CaBe2Ge2-type NdIr2Si2
functional: r2SCAN meta-GGA
unscreened Drude plasma energy: 4.15 eV
lowest of the three principal unscreened plasma energies: 2.34 eV
energy of the lowest plasmon mode: 18.24 eV
−ε′/ε″ (633 nm): 0.08
solar absorptivity of the opaque material: 45 %
light transmittance τ_v of a 10 nm layer: 28 %